{"formula": "InGaAl2O6", "sg": "R3", "xc": "PBE0@PBE", "calculated largest energy gap near the Fermi level [eV]": 5.342, "calculated energy gap between occupied and unoccupied states [eV]": 5.342}
{"formula": "ilmenite-type SnMnO₃", "case": "neutral vacant tin site (Va_Sn), supercell size: 40 atoms, reference: pure elements", "xc": "AM05", "remark": "doubtful: it includes the strain energy of another functional's geometry", "formation energy [eV]": 1.6}
{"formula": "CaHgGeSb2", "sg": "P-6m2", "case": "Sc substituting for Ca, 12.5% Sc", "xc": "PBEsol", "remark": "doubtful: the cells may differ in a second way, such as a distortion that only some of them made, so their differences needn't come from the stated change", "N(E) within ~0.4 eV of E_F [states/eV per atom]": 0.407}
{"formula": "BiBaLi (11-20)", "sg": "#187", "case": "12.1 Å slab", "xc": "r²SCAN", "remark": "doubtful: it includes the strain energy of another functional's geometry", "surface energy γ [J/m2]": 0.7}
{"formula": "TiVGe2", "sg": "Imm2", "case": "(100) surface, 6.4 Å film", "xc": "PBE", "N(E) within ~0.2 eV of E_F [states/eV per atom]": 0.869}
{"formula": "zinc-blende InP", "sg": "F-43m", "case": "neutral P vacancy, 32-atom cell, In-rich", "xc": "LDA", "remark": "doubtful: it includes the strain energy of another functional's geometry", "formation energy [eV]": 2.6}
{"formula": "AlGaAs₂ (010)", "sg": "#8", "case": "4.0 Å slab", "xc": "PBEsol", "ionisation energy [eV]": 5.7}
{"formula": "NbWTi2O8", "sg": "Immm", "xc": "SevenNet-l3i5 (machine-learned potential)", "K_0 [GPa]": 197}
{"formula": "CoTiGe", "sg": "#157", "xc": "SCAN", "magnetic moment [Bohr magnetons per atom]": 0.3}
{"formula": "Cr₂ZnO₄", "sg": "#141", "xc": "HSEsol", "calculated largest energy gap near the Fermi level [eV]": 4.082, "calculated energy gap between occupied and unoccupied states [eV]": 4.082, "max. atomic spin moment m_s [Bohr magnetons]": 2.453}
{"formula": "Ga3AsSb2", "sg": "P3m1", "case": "(11-20) surface, 4.2 Å film", "xc": "PBE", "electron affinity [eV]": 3.6}
{"formula": "HfGeO4", "sg": "I41/a", "case": "N substituting for O, 1 in 16", "xc": "PBEsol", "substitutional energy [eV]": 4.8}